Formula  Space group  System  Theory  Remark  Result
V_O defect in amorphous In-Ga-Zn oxide, In/Ga/Zn = 3/1/2  -  168-atom supercell, sample 7  DD-PBE0  a learned potential made the glass; not checked against measurements  minimax barrier for long-range diffusion starting at the lowest-energy site, charge state +2 1.71 eV
TiN  Fm-3m  glide on (110) with slip vector 1/2[1-10], ε<sub>⊥</sub> = +3% (tension positive), energies as enthalpies at the resulting constant normal stress  r2SCAN meta-GGA  -  slip vector magnitude 2.993 Å
Sn-for-Ga substitution with extra F near the interface of a-SiO<sub>2</sub> capping a-InGaZnO<sub>4</sub> (model 2)  -  at a depth of 2.5 Å in amorphous InGaZnO<sub>4</sub> from interface 1  HISS  one site in one model; includes a wider rearrangement of the stack; not checked against measurements  passivation reaction energy referenced to F<sub>2</sub> molecules, with the Fermi level at mid-gap of amorphous InGaZnO<sub>4</sub> (negative = exothermic) -1.74 eV; reaction energy of passivation by HF with release of 1/2 H<sub>2</sub>, Fermi level at midgap of amorphous InGaZnO<sub>4</sub> (negative = exothermic) 1.30 eV
zinc-blende BP  F-43m  O on P's site, neutral, 1 unpaired electron  PBEsol (partly with r2SCAN force constants) + T-matrix and Boltzmann transport  the same calculation in r2SCAN missed its lab check; leaves out scattering by the defect's spin or reorientation; from a small supercell, whose images affect the defect strongly  defect concentration at which κ<sub>latt</sub>(300 K) is 10% below its defect-free value 6.6e+18 cm^-3; defect concentration at which κ<sub>latt</sub>(300 K) is 50% below its defect-free value 9e+19 cm^-3
amorphous InGaZnO<sub>4</sub> generated with a cooling rate of 3 K/ps  -  O atom (neighbours Ga at 1.79 Å (which has 3 O), In at 2.14 Å (5 O), In at 2.25 Å (6 O); 1.99 Å from the defect) at an O vacancy (charge +2; the missing O was bonded to 1 In and 2 Ga; nearest metals Ga at 2.2 Å, In at 2.5 Å, Ga at 2.7 Å, Ga at 3.2 Å and In at 3.7 Å), 1 eV line broadening, absolute energy scale set by the measured peak of ZnO  LAK with a full core hole on r2SCAN geometries  not checked against measurements; a learned potential made the glass; includes a lasting rearrangement of the glass  O K-edge XANES peak height (absolute cross section, peak 1 of 3) 1.12 Mb; O K-edge XAS peak cross-section (peak 2 of 3) 0.93 Mb; O K-edge XAS peak height (absolute cross section, 3rd of 3 peaks) 0.38 Mb
clean m-HfO<sub>2</sub>(-111)  -  surface O atom (bonded to 2 Hf, and to Hf of the adsorbate; level with the adsorbate-free surface's top heavy atom) beside the adsorbed product of the step Hf(NMe2)4 → Hf(NMe2)3* + NMe2*, coverage = 0.76/nm2  PBEsol ΔSCF on r2SCAN+rVV10 geometries  its lab check passed, but had no case like this; the product may have lower forms  binding energy E<sub>b</sub> of the oxygen 1s level with respect to the vacuum level of the surface without adsorbates (calibrated to one measured line) 535.50 eV; O 1s chemical shift referenced to the substrate's own O 1s line -0.15 eV
O-O dimer formed by self-trapped holes (peroxide, defect charge +2) in an amorphous oxide with cation ratio In:Ga:Zn = 5:1:3  -  averaged over sites at the VBM, E<sub>F</sub> = E<sub>C</sub>, relative to the pristine film  r2SCAN meta-GGA  a learned potential made the glass; not checked against measurements, and a related check on crystals missed  E<sub>form</sub>, charge state +2 2.27 eV
monoclinic ZrO2  P21/c  interstitial C, charge +3, spin 1/2, about C1 symmetry, nucleus: O with 4 Zr at 2.10 to 2.32 Å, 2.48 Å from the atom with the most spin  r2SCAN on HSE06 geometries  this charge is never the stable one  ¹⁷O quadrupolar coupling constant C<sub>Q</sub> -1.24 MHz; Voronoi atomic spin population ρ 0.039 electrons
glassy In<sub>2</sub>O<sub>3</sub>  -  O atom (bonded to 3 In; to 4 In without the defect; 2.72 Å from the defect) at interstitial H (charge -1; as a hydroxyl; nearest metals In at 2.6 Å, In at 2.7 Å, In at 2.7 Å, In at 2.8 Å and In at 2.9 Å)  HSE06 on r2SCAN geometries  such values missed their lab check; a learned potential made the glass; it may ionize in a larger cell; metals trap two of the electrons, and in HSE06 such forms are almost never as stable as charge +1  ¹⁷O quadrupolar coupling constant C_Q 3.99 MHz
rhombohedral BaTiO<sub>3</sub>  -  point defect Ge<sub>Ba</sub>  DD-RSH-CAM  a further charge may be stable  maximum stable charge state 2 e; lowest thermodynamically stable charge state 0.00 e
amorphous In-Ga-Zn-O (In:Ga:Zn = 4:1:1)  -  In atom (neighbours O at 2.07, 2.17, 2.21 and 2.24 Å; nearest metal Zn at 2.91 Å; 2.64 Å from the defect) with the most spin in its sphere at an O vacancy (charge +1; the missing O was bonded to 3 In and 2 Zn; nearest metals In at 2.4 Å, Zn at 2.4 Å, In at 2.5 Å, Zn at 2.5 Å and In at 2.6 Å)  HSE06 on r2SCAN geometries  a learned potential made the glass; it may ionize in a larger cell; this form is never the stable one in HSE06  s-projected atomic spin population (PAW sphere) 0.139 electrons; spin-up minus spin-down p occupancy of the atom's PAW sphere 0.062 electrons; d-projected spin population within the atomic PAW sphere 0.004 electrons
reaction Ti(CH3)2Cp2* → Ti(CH2)(CH3)Cp2* + H* on Si-terminated C54-TiSi2(111)  -  -  r2SCAN+rVV10//rev-vdW-DF2  the same calculation in rev-vdW-DF2 missed its lab check  transition-state energy relative to the adsorbed reactant 0.47 eV; transition-state energy relative to the gas-phase reactant -0.23 eV